At the r²SCAN level, La5Pt2As [I4/mcm] shows an optical reflectivity R at 450 nm of 35 %, an optical reflectivity R at 550 nm of 48 %, an optical reflectivity R at 633 nm of 59 % and an optical reflectivity R at 650 nm of 59 %.

According to r²SCAN, Zr3Ru2Cu [P4/mmm, #123] has an optical reflectivity R at 450 nm of 45 %, an optical reflectivity R at 550 nm of 52 %, an optical reflectivity R at 633 nm of 56 % and an optical reflectivity R at 650 nm of 57 %.

At the r²SCAN level, LiPdF6 [R-3, #148] shows an optical reflectivity R at 450 nm of 11 %, an optical reflectivity R at 550 nm of 6 %, an optical reflectivity R at 633 nm of 9 % and an optical reflectivity R at 650 nm of 9 %.

At the r²SCAN level, Ta2V4Si3C3 [C2/c, #15] shows an optical reflectivity R at 450 nm of 44 %, an optical reflectivity R at 550 nm of 47 %, an optical reflectivity R at 633 nm of 50 % and an optical reflectivity R at 650 nm of 51 %.

At the r²SCAN level, Sr3Zn4Si4 [Immm] shows an optical reflectivity R at 450 nm of 52 %, an optical reflectivity R at 550 nm of 45 %, an optical reflectivity R at 633 nm of 40 % and an optical reflectivity R at 650 nm of 40 %.

At the r²SCAN level, SrIn4Ga3 [P4/mmm, #123] shows an optical reflectivity R at 450 nm of 69 %, an optical reflectivity R at 550 nm of 66 %, an optical reflectivity R at 633 nm of 64 % and an optical reflectivity R at 650 nm of 64 %.

According to r²SCAN, Ca3Ni4Cu2 [C2/m] has an optical reflectivity R at 450 nm of 50 %, an optical reflectivity R at 550 nm of 54 %, an optical reflectivity R at 633 nm of 56 % and an optical reflectivity R at 650 nm of 57 %.

According to r²SCAN, Mg6Zn2Ga [Immm, #71] has an optical reflectivity R at 450 nm of 84 %, an optical reflectivity R at 550 nm of 83 %, an optical reflectivity R at 633 nm of 83 % and an optical reflectivity R at 650 nm of 83 %.

According to r²SCAN, LaPd4Zn8 [I4/mmm, #139] has an optical reflectivity R at 450 nm of 54 %, an optical reflectivity R at 550 nm of 61 %, an optical reflectivity R at 633 nm of 69 % and an optical reflectivity R at 650 nm of 70 %.

At the r²SCAN level, LiYbNb2O6F [I-4m2, #119] shows an optical reflectivity R at 450 nm of 11 %, an optical reflectivity R at 550 nm of 9 %, an optical reflectivity R at 633 nm of 9 % and an optical reflectivity R at 650 nm of 9 %.

According to r²SCAN, PdPtCu2 [P4/mmm] has an optical reflectivity R at 450 nm of 57 %, an optical reflectivity R at 550 nm of 62 %, an optical reflectivity R at 633 nm of 62 % and an optical reflectivity R at 650 nm of 63 %.

At the r²SCAN level, SrNi2Rh3 [P6/mmm, #191] shows an optical reflectivity R at 450 nm of 70 %, an optical reflectivity R at 550 nm of 72 %, an optical reflectivity R at 633 nm of 70 % and an optical reflectivity R at 650 nm of 71 %.

At the r2SCAN+rVV10 level, Ba2Pd2Sb [C2/c, #15] shows an optical reflectivity R at 450 nm of 41 %, an optical reflectivity R at 550 nm of 41 %, an optical reflectivity R at 633 nm of 44 % and an optical reflectivity R at 650 nm of 44 %.

At the r²SCAN level, TiTa2C2 [C2/c] shows an optical reflectivity R at 450 nm of 45 %, an optical reflectivity R at 550 nm of 51 %, an optical reflectivity R at 633 nm of 50 % and an optical reflectivity R at 650 nm of 50 %.

According to r²SCAN, Cr2Ni9Sn [P4/mmm, #123] has an optical reflectivity R at 450 nm of 59 %, an optical reflectivity R at 550 nm of 66 %, an optical reflectivity R at 633 nm of 68 % and an optical reflectivity R at 650 nm of 68 %.

At the r²SCAN level, Mg8RhIn5 [I-4, #82] shows an optical reflectivity R at 450 nm of 78 %, an optical reflectivity R at 550 nm of 79 %, an optical reflectivity R at 633 nm of 79 % and an optical reflectivity R at 650 nm of 79 %.

At the r²SCAN level, Ce2Ru2Sn [Cmmm] shows an optical reflectivity R at 450 nm of 56 %, an optical reflectivity R at 550 nm of 57 %, an optical reflectivity R at 633 nm of 60 % and an optical reflectivity R at 650 nm of 60 %.

According to r²SCAN, Ru2As3 [C2/m] has an optical reflectivity R at 450 nm of 45 %, an optical reflectivity R at 550 nm of 47 %, an optical reflectivity R at 633 nm of 49 % and an optical reflectivity R at 650 nm of 49 %.

At the r²SCAN level, La4Sb3O4 [Amm2, #38] shows an optical reflectivity R at 450 nm of 39 %, an optical reflectivity R at 550 nm of 34 %, an optical reflectivity R at 633 nm of 23 % and an optical reflectivity R at 650 nm of 22 %.

At the r²SCAN level, BaSr5Ag6 [Cmmm] shows an optical reflectivity R at 450 nm of 51 %, an optical reflectivity R at 550 nm of 40 %, an optical reflectivity R at 633 nm of 35 % and an optical reflectivity R at 650 nm of 34 %.

According to r²SCAN, Y2Ni3AgSn4 [P-4m2, #115] has an optical reflectivity R at 450 nm of 44 %, an optical reflectivity R at 550 nm of 46 %, an optical reflectivity R at 633 nm of 45 % and an optical reflectivity R at 650 nm of 46 %.

At the r²SCAN level, Sr2MgAu3Sn4 [P-4m2] shows an optical reflectivity R at 450 nm of 48 %, an optical reflectivity R at 550 nm of 48 %, an optical reflectivity R at 633 nm of 48 % and an optical reflectivity R at 650 nm of 48 %.

At the r²SCAN level, tetragonal Cu3SnS4 shows an optical reflectivity R at 450 nm of 21 %, an optical reflectivity R at 550 nm of 22 %, an optical reflectivity R at 633 nm of 23 % and an optical reflectivity R at 650 nm of 23 %.

According to r²SCAN, LaAu2Zn5 [Immm, #71] has an optical reflectivity R at 450 nm of 63 %, an optical reflectivity R at 550 nm of 69 %, an optical reflectivity R at 633 nm of 70 % and an optical reflectivity R at 650 nm of 70 %.